Simulation summary

Compound	Space group	Case	Method	Calculated bandgap [eV]
Sr5CaO6	C2/m	(010) surface, 10.8 Å film	vdW-DF3-opt2	1.56
Ga3Al2NP4	Cm	(010) surface, 7.5 Å film	HSE	2.28
rhombohedral uranium difluoride dioxide (UO2F2)	R-3m	sheet, thickness of 4 layers	r2SCAN+D3(BJ)	2.73
rhombohedral RbNaTlBi intermetallic	R3m	(11-20) face, 10.6-Å-thick slab	SCAN	0.65